Computed values

SCAN gives a two-dimensional (2D) nanosheet of ordered HfS1.5Se0.5 an electron affinity of 5.0 eV. PBE+D3(BJ) gives a neutral selenium vacancy defect (site 1 of 2) in ordered HfS0.5SeTe0.5 in #6 (pure-element reservoirs, 24-atom supercell) an E_form of 3.3 eV.